Simulation summary

| Formula | Symmetry | System | Method | Ionization potential [eV] |
|---|---|---|---|---|
| Cd2SeTe | Cm | (010) surface, 6.7 Å film | HSE | 6.0 |
| trigonal Cd2ZnSe3 (11-20) surface | P3m1, No. 156 | 10.5 Å thick film | PBEsol+D3 | 5.7 |
| rhombohedral RbNdO2 (11-20) surface | R-3m, No. 166 | 3.6 Å thick film | GGA-PBEsol | 1.7 |
| Zn5STe4 | Imm2 | (100) surface, 4.2 Å film | HSE | 6.1 |
| trigonal Cs3F2Cl (11-20) surface | P-3m1, No. 164 | 11.0 Å thick film | r²SCAN | 5.4 |
| HfZrS2Se2 | P21/m | sheet, 2 layers | r2SCAN+D3(BJ) | 6.2 |
| tetragonal Sr4Bi2O (100) surface | I4mm, No. 107 | 5.0 Å thick film | HSE | 2.7 |
| cubic Rb2ZrBr6 (111) surface | Fm-3m, No. 225 | 18.4 Å thick film | GGA-PBEsol | 6.3 |